First-principles data

Zn$_4$SbPI$_2$ [I$\bar{4}$, No. 82] | r2SCAN+rVV10 | magnetization M 0.0 Bohr magnetons per atom